First-principles data

substitutional Li on the Cu site in amorphous Cu50Ta50, arithmetic mean over sites
functional: RPBE on r2SCAN geometries
remark: the same calculation in r2SCAN missed its lab check; a learned potential made the glass; only 1 site gave a value; sites were chosen for an easy hop of the host's atom
vacancy-hop activation energy relative to Cu self-diffusion (migration barrier difference minus binding energy): -0.34 eV